Computed values

At the RPBE//rev-vdW-DF2 level, the reaction Ir(cod)(Cp)* → Ir(cyclo[CCHCHCHCH])(cod)* + H* on Ir(211) precovered with 7.7 CO per nm² (1.82 nm² cell, cod: 1,5-cyclooctadiene) (remark: the saddle has no imaginary mode on a rigid slab; the barrier may be too low, as DFT didn't follow the whole path; the reactant is unbound in this method, so this means little) shows an activation barrier from the adsorbed reactant of 1.13 eV. According to optB88-vdW//rev-vdW-DF2, the reaction Al(N(CH3)2)(EtCp)* → Al(EtCp)* + N(CH3)2* on Al-terminated Ni2Al3(10-11) (remark: the same calculation in rev-vdW-DF2 missed its lab check) has an activation barrier from the adsorbed reactant of 0.74 eV. At the RPBE//rev-vdW-DF2 level, the dissociation of adsorbed HCOOH into adsorbed CHOH and O on CH2CHCH2-precovered Ru(0001) (2.9 CH2CHCH2 per nm²) (1.02 nm² cell) shows an activation barrier from the adsorbed reactant of 1.02 eV and an energy of the transition state less that on the clean surface, both relative to the gas of 0.34 eV. According to optB88-vdW//rev-vdW-DF2, the reaction HfCpCl* → HfCl* + (Cp)* on Hf/N-terminated HfN(100) (remark: the same calculation in rev-vdW-DF2 missed its lab check; only an estimate, as no saddle converged) has an activation barrier from the adsorbed reactant of 1.85 eV.